An I atom occupying a S lattice site (IS) (site 2 of 2) in silicon disulfide (SiS2) (P21/c, #14) (1 in 24) was studied in HSE06+D3(BJ), where its calculated largest energy gap near the Fermi level equals 2.006 eV, its calculated E_gap (HOMO-LUMO) equals 1.448 eV, its net spin magnetization integrated over the cell equals 1 μ_B and its largest atomic spin magnetic moment equals 0.254 μ_B. Ta2NbRu (Fm-3m) was studied in DFT-PBEsol, where its cell volume per atom equals 16.3 Å3/atom.